* Rb2AgCoCl6 in P-3m1: GGA-PBEsol cell parameter a 6.839 Å, lattice parameter c 6.525 Å, density 3.458 g/cc, average nearest-neighbor distance ⟨dNN⟩ 2.511 Å
* CsKZn2P2 in No. 164: PET-OMat-S (machine-learned potential) (remark: without LO-TO splitting) top zone-centre optical mode 297 1/cm
* bcc Fe, uniaxial [111] strain of -2.4%, laterally clamped: GGA-PBEsol orbital part of the moment on the most strongly magnetic element 0.042 μB, E(ε) − E(0) 9.131 meV atom⁻¹, uniaxial tensile stress (negative in compression) -11.47 GPa
* Sr3Hg2P4 in No. 12: LDA volume per atom 23.0 Å3/atom